{"compound": "Ru", "space_group": "Fm-3m", "system": "Cu on Ru's site at the coherent twin boundary on (111)", "method": "r2SCAN", "remark": "this method missed its lab check; the reference site may not be converged", "change in fault energy per 1% of sites, estimated for a dilute random solid solution [mJ/m²]": 5.1}
{"compound": "Pt", "space_group": "No. 225", "system": "Au_Pt at the (111) CTB", "method": "r2SCAN", "remark": "this method missed its lab check", "change in fault energy per 1% of sites, estimated for a dilute random solid solution [mJ/m²]": -1.0}
{"compound": "Al", "space_group": "No. 225", "system": "Sb substituting for Al at an intrinsic stacking fault (ISF) on (111)", "method": "r2SCAN (VASP)", "remark": "this method missed its lab check", "change in fault energy per 1% of sites, estimated for a dilute random solid solution [mJ/m²]": -7.1}
{"compound": "Ir", "space_group": "No. 225", "system": "As_Ir at the (111) CTB", "method": "r2SCAN", "remark": "this method missed its lab check", "change in fault energy per 1% of sites, estimated for a dilute random solid solution [mJ/m²]": -7.7}
{"compound": "Hf", "space_group": "No. 194", "system": "substitutional Nb solute on the Hf site at the (0001) deformation fault (I2)", "method": "r2SCAN", "remark": "this method missed its lab check", "change in fault energy per 1% of sites, estimated for a dilute random solid solution [mJ/m²]": -10.3}
{"compound": "Re", "space_group": "No. 194", "system": "substitutional Ag solute on the Re site at the (0001) deformation fault (I2)", "method": "r2SCAN", "remark": "this method missed its lab check", "change in fault energy per 1% of sites, estimated for a dilute random solid solution [mJ/m²]": 7.8}
{"compound": "Ag", "space_group": "No. 225", "system": "As substituting for Ag at an intrinsic stacking fault (ISF) on (111)", "method": "r2SCAN (VASP)", "remark": "this method missed its lab check", "change in fault energy per 1% of sites, estimated for a dilute random solid solution [mJ/m²]": -2.9}
{"compound": "Cu", "space_group": "No. 225", "system": "Ga_Cu at the (111) CTB", "method": "r2SCAN", "remark": "this method missed its lab check", "change in fault energy per 1% of sites, estimated for a dilute random solid solution [mJ/m²]": -2.7}